First-principles data

Crystal; Case; Method; Remark; ε(+1/0) above the valence band of orthorhombic-phase Hf0.5Zr0.5O2 [eV]; ε(0/-1) above the valence band of orthorhombic-phase Hf0.5Zr0.5O2 [eV]; ε(-1/-2) above the valence band of orthorhombic-phase Hf0.5Zr0.5O2 [eV]
O vacancy near the interface of orthorhombic Hf0.5Zr0.5O2(100) on amorphous SiO2; offset 3.0 Å from interface no. 1 toward the interior of the orthorhombic Hf0.5Zr0.5O2; TASK; "one site in one model; the same calculation in HSE06 missed its lab check"; 3.70; 4.64; 4.73